(101̄0) 180° domain wall in wurtzite Ga₀.₈₃₃La₀.₁₆₇N, the zigzag inversion boundary IDB*, one random arrangement of 216 sites / r2SCAN+rVV10 (remark: not checked against measurements) / domain wall energy 224 mJ/m² / mean Eb for domain wall motion by one step, wall kept flat 487 mJ/m²
the reactant complex of the gas-phase abstraction YCl3 + CH3 → YCl2 + CH3Cl, doublet / r2SCAN-D4//ωB97X-D3(BJ) (remark: not checked against measurements) / relative enthalpy ΔH at 298 K (isolated reactants taken as zero) -50.8 kJ mol⁻¹
GaMe3 adsorbed on GaN(0001), with three Cl for every four top Ga atoms, coverage 0.95 per nm², intact / HSE06-D3//r2SCAN+rVV10 (remark: not checked against measurements; partly dissociated, with a bond stretched by over 18%; the slab has an unscreened polarization field; at best metastable, as a reacted form is lower in r2SCAN+rVV10; a bond of the surface opens) / E_ads (negative for stable adsorption) -0.86 eV
amorphous In-Ga-Zn-O (In:Ga:Zn = 3:1:1), O atom (of a hydroxyl; neighbours In at 2.12 Å (which has 6 O), In at 2.25 Å (5 O), In at 2.61 Å (6 O); H at 0.978 Å; 0.98 Å from the defect) at an O vacancy holding two H (charge +2; as one H on metal and a hydroxyl; the missing O was bonded to 1 In and 2 Ga; nearest metals Ga at 1.9 Å, Ga at 2.2 Å, In at 2.8 Å, In at 3.4 Å and In at 3.5 Å) / r2SCAN ΔSCF (remark: a learned potential made the glass; without the cell's charged background, about 0.2 eV higher per unit of positive charge) / O 1s chemical shift in binding energy, referenced to the average of all O sites in the defect-free film 1.26 eV
HCOOH* dissociation to COOH* + H* on CO/Ru(0001) with 5.9 CO species/nm², 1.02 nm² cell / harmonic transition-state theory on RPBE//rev-vdW-DF2 (remark: the barrier may be too high, as the path starts above the reactants' lowest state; any barrier to entering the layer is left out) / log10 γ (reaction probability per gas-phase collision with the surface, no blocking by the layer, 300 °C) -10.5
2H-AlN, nickel atom occupying an aluminum lattice site (Ni_Al), charge -1, 2 unpaired electrons, no free-carrier scattering, 1e20 defects/cm³, averaged over directions / r2SCAN + T-matrix and Boltzmann transport (remark: this method missed its lab check on dopants that give free carriers; the defect's scattering is probably a little low; leaves out scattering by the defect's spin or reorientation) / relative lowering of the 300 K lattice thermal conductivity 61 % / added lattice thermal resistivity Δ(1/κL) at 300 K 4.6 m K/kW
gas-phase reaction IrI3 + NH3 → IrI2(NH2) + HI / CCSD(T)//PBE0-D3(BJ) (remark: not checked against measurements; a ground state's spin is unsure; the program warned about an electronic state; the products need a change of spin; the barrier from the reactants' complex may be much higher) / ΔH‡ (298 K), one step, relative to separated reactants 55.5 kJ mol⁻¹
gas-phase protolysis NiCp2 + HBr → NiCpBr + CpH / PW6B95-D3(BJ)//ωB97X-D3(BJ) (remark: the same calculation in ωB97M-V missed its lab check on activation energies; part of the path wasn't followed, so the barrier may be higher) / activation enthalpy at 298 K relative to the separated reactants on the triplet surface 59.8 kJ mol⁻¹
Ga₂O₃ in the amorphous state, Ga atom (neighbours O at 1.91, 1.91, 1.96 and 2.01 Å; H at 1.57 Å; nearest metal Ga at 2.77 Å; 1.57 Å from the defect) at an O vacancy with one H 2.1 Å away (charge -1; as H on metal; the missing O was bonded to 3 Ga; the metals nearest to the vacant site are Ga at 1.4 Å, Ga at 1.6 Å, Ga at 2.2 Å, Ga at 3.2 Å and Ga at 3.6 Å) / HSE06 ΔSCF on r2SCAN geometries (remark: not checked against measurements; a learned potential made the glass; metals trap two of the electrons; without the cell's charged background, about 0.2 eV higher per unit of positive charge) / Ga 2p chemical shift in binding energy, referenced to the average of all Ga sites in the defect-free film -0.41 eV
initially bare amorphous InGaZnO4, then modified (O replaced by 2 F: 7.7 per nm²), recoil ejection of InF from the surface, kick along the outward normal to the group InF as a whole with ligands that it shared with its neighbours, which has 2 In-O, 3 In-F and 1 F-Zn bonds to the surface and whose In lies 1.78 Å below the highest atom, 1.16 nm² cell at 0 K / r2SCAN molecular dynamics (remark: not checked against measurements; a learned potential made the glass) / estimated outward kinetic energy of the ejected InF₃ after a recoil of 10.42 eV 1.07 eV / estimated outward kinetic energy of the ejected InF₃ after a recoil of 13.4 eV 3.60 eV
cubic Y2O3 in Ia-3, Mn on the Y site, on the Y site with 6 O neighbours at a mean 2.28 Å, net spin 3 μB at charge +1 and 4 μB at charge 0 / r2SCAN + one-dimensional multiphonon theory with HSE06 coupling (remark: the host also self-traps holes; from an extrapolated curve; such values missed their lab check badly, and real capture can be far faster) / direct NMP hole capture cross section, 300 K, charge state 0 2.1e-16 cm²
InN(0001) with co-adsorbed H on surrounding sites, reaction GaCl3(g) + NH2* → NH(GaCl2)* + HCl(g) (exchange with a surface group; the two bonds swap partners) at a surface In atom, H on three top atoms in four, a neighbouring In bears H, 1.30 nm² cell / r2SCAN+rVV10 (remark: the surface rearranged as it relaxed) / ΔE_ZPE of adsorption, prior to reaction 0.04 eV
monoclinic O₂Zr in P2₁/c, tungsten atom occupying a zirconium lattice site (W_Zr), charge -1, spin 3/2, about C1 symmetry / DD-PBE0 on HSE06 geometries / net spin magnetization summed over all O sites 0.63 electrons / net spin magnetization summed over all W sites 2.21 electrons / net spin magnetization summed over all Zr sites 0.17 electrons
(0001)-oriented α-Al₂O₃ with a hydroxylated surface, 15.3 bridge-bonded OH per nm², reaction O-H* + Sb(NMe2)3 → O-Sb(NMe2)2* + HNMe2 (first ligand exchange), 1.37 nm² cell / transition-state theory on r2SCAN+rVV10 (remark: this method missed its lab check on barriers) / log₁₀ of the first-order rate constant for reaction from the adsorbed state, in s⁻¹, at 100 °C 2.1 / log₁₀ of the first-order rate constant for reaction from the adsorbed state, in s⁻¹, at 200 °C 4.1 / log₁₀ of the first-order rate constant for reaction from the adsorbed state, in s⁻¹, at 300 °C 5.4 / log₁₀ of the first-order rate constant for reaction from the adsorbed state, in s⁻¹, at 400 °C 6.3
baddeleyite-type HfO₂, nitrogen–tin defect pair (Nᵢ–Sn_Hf), charge +2, spin 1/2, about C1 symmetry, nucleus: O with 1 N at 1.34 Å and 2 Hf at 2.19 to 2.26 Å, 1.34 Å from the atom with the most spin / DD-PBE0 on HSE06 geometries / isotropic part of the ¹⁷O hyperfine tensor -16.9 MHz / electron–nuclear dipolar coupling constant T for ¹⁷O (A∥ = A_iso + 2T) -28.5 MHz / ¹⁷O NQCC -11.3 MHz / atomic spin population (Voronoi partitioning) 0.150 electrons
H-terminated Si(110) (apart from the reaction site), band of the Ge-P stretch of PH2 bonded to Ge (one mode per cell) at the reacting site after the step PH3(g) → PH2* + H* (at two bonded surface atoms (bare Ge and bare Ge)), 1.3 nm² cell / r2SCAN+rVV10 (remark: the product may have lower forms) / d_avg of the bonds involved in the stretching mode 2.347 Å / Cartesian harmonic force constant k coupling the two atoms along their bond 8.0 eV/Å²